Formula & Case & Functional & Remark & Result \\
\hline
low-density a-InGaZnO$_4$ (ρ = 4.75 g/cm³) & In atom (bonded to 4 O; to 5 O without the defect; 2.32 Å from the defect) at an O vacancy (charge +2; the missing O was bonded to 1 In and 2 Zn; nearest metals In at 2.3 Å, Zn at 2.5 Å, Zn at 2.8 Å, Ga at 3.2 Å and Ga at 3.4 Å) & r2SCAN meta-GGA & such values missed their lab check, which had only other elements; a learned potential made the glass & C_Q(¹¹⁵In) 469 MHz; EFG asymmetry parameter η 0.65 \\
amorphous 1:1:2 indium-gallium-zinc oxide & In atom (bonded to 4 O and 1 H; to 5 O without the defect; 1.88 Å from the defect) at interstitial H (charge -1; as H on metal; nearest metals Zn at 1.7 Å, In at 1.9 Å, Zn at 2.7 Å, Ga at 2.9 Å and Zn at 3.4 Å) & r2SCAN meta-GGA & such values missed their lab check, which had only other elements; a learned potential made the glass; usually not the lowest form at this charge; includes a lasting rearrangement of the glass & C_Q(¹¹⁵In) 261 MHz; EFG asymmetry parameter η 0.62 \\
amorphous 3:1:2 indium-gallium-zinc oxide & In atom (bonded to 5 O; 3.52 Å from the defect) at an O vacancy holding two H (charge +2; as one H on metal and a hydroxyl; the missing O was bonded to 4 In; nearest metals In at 2.0 Å, In at 2.2 Å, In at 2.3 Å, In at 2.5 Å and Ga at 3.5 Å) & r2SCAN meta-GGA & such values missed their lab check, which had only other elements; a learned potential made the glass; includes a lasting rearrangement of the glass & C_Q(¹¹⁵In) -252 MHz; EFG asymmetry parameter η 0.10 \\
amorphous 3:1:1 indium-gallium-zinc oxide & In atom (bonded to 6 O; to 5 O without the defect; 2.65 Å from the defect) at interstitial H (charge -1; as a hydroxyl; nearest metals Zn at 2.5 Å, Ga at 2.5 Å, Zn at 2.5 Å, In at 2.6 Å and In at 2.8 Å) & LAK on r2SCAN geometries & such values missed their lab check, which had only other elements; a learned potential made the glass; it may ionize in a larger cell; metals trap two of the electrons, and in HSE06 such forms are almost never as stable as charge +1; includes a lasting rearrangement of the glass; the sign means little, as η is near 1 & C_Q(¹¹⁵In) -188 MHz \\
amorphous indium zinc oxide with an atomic In:Zn ratio of 5:1 & In atom (bonded to 5 O; 3.94 Å from the defect) at interstitial H (charge +1; as a hydroxyl; nearest metals In at 2.4 Å, In at 2.5 Å, In at 2.6 Å, In at 2.8 Å and In at 3.3 Å) & HSE06 on r2SCAN geometries & such values missed their lab check, which had only other elements; a learned potential made the glass & C_Q(¹¹⁵In) 89 MHz \\
amorphous In-Ga-Zn oxide (In:Ga:Zn = 2:1:1) & In atom (bonded to 5 O at 2.03 to 2.22 Å), defect-free, quenched sample 3 & r2SCAN meta-GGA & such values missed their lab check, which had only other elements; a learned potential made the glass & C_Q(¹¹⁵In) 239 MHz; EFG asymmetry parameter η 0.79 \\
amorphous 2:2:1 indium-gallium-zinc oxide & In atom (bonded to 5 O at 2.12 to 2.26 Å), defect-free quenched configuration #2 & LAK on r2SCAN geometries & such values missed their lab check, which had only other elements; a learned potential made the glass & C_Q(¹¹⁵In) 229 MHz \\
amorphous indium gallium oxide with an atomic In:Ga ratio of 1:1 & In atom (bonded to 5 O; 3.98 Å from the defect) at interstitial H (charge +1; as a hydroxyl; nearest metals Ga at 2.4 Å, In at 2.6 Å, In at 2.6 Å, In at 2.9 Å and In at 3.2 Å) & r2SCAN meta-GGA & such values missed their lab check, which had only other elements; a learned potential made the glass & C_Q(¹¹⁵In) 264 MHz; EFG asymmetry parameter η 0.86 \\
amorphous indium gallium oxide with an atomic In:Ga ratio of 3:1 & In atom (bonded to 6 O at 2.06 to 2.25 Å), defect-free quenched configuration #1 & r2SCAN with semicore states & such values missed their lab check, which had only other elements; a learned potential made the glass; the sign means little, as η is near 1 & C_Q(¹¹⁵In) -175 MHz \\
amorphous indium zinc oxide with an atomic In:Zn ratio of 1:1 & In atom (bonded to 5 O; 3.51 Å from the defect) at an O vacancy holding one H (charge +1; as H on metal; the missing O was bonded to 1 In and 3 Zn; nearest metals Zn at 1.7 Å, In at 2.2 Å, Zn at 2.4 Å, Zn at 2.5 Å and In at 3.3 Å) & r2SCAN meta-GGA & such values missed their lab check, which had only other elements; a learned potential made the glass & C_Q(¹¹⁵In) 164 MHz; EFG asymmetry parameter η 0.53 \\
amorphous indium zinc oxide with an atomic In:Zn ratio of 1:3 & In atom (bonded to 6 O; 3.31 Å from the defect) at interstitial H (charge -1; as a hydroxyl; nearest metals Zn at 2.2 Å, Zn at 2.4 Å, Zn at 2.4 Å, In at 2.6 Å and Zn at 2.7 Å) & r2SCAN meta-GGA & such values missed their lab check, which had only other elements; a learned potential made the glass; it may ionize in a larger cell; metals trap two of the electrons, and in HSE06 such forms are almost never as stable as charge +1; includes a lasting rearrangement of the glass & C_Q(¹¹⁵In) -288 MHz; EFG asymmetry parameter η 0.31 \\
amorphous In-Ga-Zn oxide (In:Ga:Zn = 5:1:3) & In atom (with a share of the trapped electrons; neighbours O at 2.20, 2.22, 2.23 and 2.25 Å; nearest metal In at 2.91 Å; 1.82 Å from the defect) at an O vacancy holding one H (charge -1; as H on metal; the missing O was bonded to 2 In, 1 Ga and 1 Zn; nearest metals In at 1.8 Å, In at 1.9 Å, In at 2.7 Å, In at 3.3 Å and Ga at 3.6 Å) & HSE06 on r2SCAN geometries & such values missed their lab check, which had only other elements; a learned potential made the glass; it may ionize in a larger cell; metals trap two of the electrons, and in HSE06 such forms are almost never as stable as charge +1 & C_Q(¹¹⁵In) 250 MHz; EFG asymmetry parameter η 0.69 \\
amorphous In$_2$O$_3$ (a-In$_2$O$_3$) & In atom (bonded to 5 O and 1 H; to 6 O without the defect; 2.18 Å from the defect) at interstitial H (charge -1; as H on metal; nearest metals In at 1.8 Å, In at 2.0 Å, In at 2.2 Å, In at 3.0 Å and In at 3.4 Å) & LAK on r2SCAN geometries & such values missed their lab check, which had only other elements; a learned potential made the glass; usually not the lowest form at this charge; includes a lasting rearrangement of the glass & C_Q(¹¹⁵In) 226 MHz \\
amorphous 4:2:3 indium-gallium-zinc oxide & In atom (bonded to 6 O; 3.86 Å from the defect) at an O vacancy holding two H (charge +2; as one H on metal and a hydroxyl; the missing O was bonded to 2 In and 2 Ga; nearest metals Ga at 1.8 Å, Ga at 2.2 Å, In at 2.4 Å, In at 2.5 Å and Zn at 3.5 Å) & HSE06 on r2SCAN geometries & such values missed their lab check, which had only other elements; a learned potential made the glass & C_Q(¹¹⁵In) -250 MHz \\
amorphous 2:1:2 indium-gallium-zinc oxide & In atom (with a share of the trapped electrons; neighbours O at 2.16, 2.17, 2.20 and 2.25 Å; H at 2.32 Å; nearest metal In at 2.88 Å; 2.04 Å from the defect) at an O vacancy holding one H (charge -1; as H on metal; the missing O was bonded to 2 In, 1 Ga and 1 Zn; nearest metals Zn at 1.9 Å, In at 2.0 Å, In at 2.5 Å, Ga at 2.6 Å and Zn at 3.2 Å) & r2SCAN meta-GGA & such values missed their lab check, which had only other elements; a learned potential made the glass; metals trap two of the electrons, and in HSE06 such forms are almost never as stable as charge +1 & C_Q(¹¹⁵In) 253 MHz; EFG asymmetry parameter η 0.36 \\
amorphous 1:3:2 indium-gallium-zinc oxide & In atom (bonded to 4 O and 1 H; to 5 O without the defect; 2.12 Å from the defect) at an O vacancy holding one H (charge +1; as H on metal; the missing O was bonded to 1 In, 1 Ga and 2 Zn; nearest metals Ga at 1.8 Å, Zn at 1.9 Å, In at 2.4 Å, Zn at 2.6 Å and Ga at 3.6 Å) & LAK on r2SCAN geometries & such values missed their lab check, which had only other elements; a learned potential made the glass & C_Q(¹¹⁵In) -217 MHz \\
amorphous In-Ga-Zn oxide (In:Ga:Zn = 4:1:1) & In atom (bonded to 5 O and 1 H; to 6 O without the defect; 2.32 Å from the defect) at interstitial H (charge -1; as H on metal; nearest metals Zn at 1.7 Å, In at 2.3 Å, In at 2.4 Å, In at 2.5 Å and In at 3.0 Å) & r2SCAN meta-GGA & such values missed their lab check, which had only other elements; a learned potential made the glass; usually not the lowest form at this charge; includes a lasting rearrangement of the glass & C_Q(¹¹⁵In) 196 MHz; EFG asymmetry parameter η 0.74 \\
amorphous In-Ga-Zn oxide (In:Ga:Zn = 10:1:1) & In atom (bonded to 6 O; 3.14 Å from the defect) at interstitial H (charge +1; as a hydroxyl; nearest metals In at 2.5 Å, In at 2.6 Å, In at 2.6 Å, In at 2.9 Å and In at 3.1 Å) & r2SCAN meta-GGA & such values missed their lab check, which had only other elements; a learned potential made the glass & C_Q(¹¹⁵In) 217 MHz; EFG asymmetry parameter η 0.84 \\
amorphous 3:2:1 indium-gallium-zinc oxide & In atom (bonded to 5 O at 2.06 to 2.20 Å), defect-free quenched configuration #1 & r2SCAN meta-GGA & such values missed their lab check, which had only other elements; a learned potential made the glass; the sign means little, as η is near 1 & C_Q(¹¹⁵In) 106 MHz; EFG asymmetry parameter η 0.97 \\
amorphous In-Ga oxide (In:Ga = 2:1) & In atom (bonded to 5 O at 2.06 to 2.45 Å), defect-free, quenched sample 1 & r2SCAN with semicore states & such values missed their lab check, which had only other elements; a learned potential made the glass & C_Q(¹¹⁵In) 287 MHz \\